Calculated properties

Tersoff (force field) predicts that Si2Ge (space group P4_32_12, No. 96) has a volume of 19.2 Å3/atom.
PBEsol gives the (100) surface of Ni8Cu3 (space group C2/m) (3.8 Å film) a magnetic moment of 0.47 μ_B/atom.
PET-OMat-S (machine-learned potential) gives the (010) surface plane of CoRhAs2 (space group P2_1/m, No. 11) (5.3 Å thick layer) an E_surf of 1.11 J m⁻².
MS0 predicts that a neutral nitrogen-site vacancy (next to 3 Hf and 3 Zr) in Hf3ZrC3N (space group Cm, No. 8) (calculated in a cell of 48 atoms) has a density of states within about 0.4 eV of the Fermi energy of 0.155 states/eV per atom.
r2SCAN+rVV10 predicts that ordered GeSe0.5Te0.5 (space group R3m, No. 160) has a lattice parameter a of 4.051 Å and a unit-cell parameter c of 21.08 Å.
r2SCAN predicts that Ti6PdSn (space group Pm-3, No. 200) has a density of states within about 0.4 eV of the Fermi energy of 1.116 states/eV per atom.
r2SCAN+SOC gives the (100) surface plane of BaAg2Al2 (space group P4/nmm, No. 129) (9.2 Å thick layer) a theoretical band gap Eg of 0.00 eV.
PBEsol gives the (100) surface plane of SrZn2As2 (space group I4/mmm, No. 139) (8.0 Å thick layer) an electron affinity (EA) of 3.67 eV.